Computed values

Formula; Space group; Functional; Remark; Mixing energy relative to Cu₂V₂O₇ and Ni₂V₂O₇ in the C2/c structure [meV atom⁻¹]
CuNi₃O₁₄V₄; No. 1; AM05; doubtful: it includes the strain energy of another functional's geometry; -0.151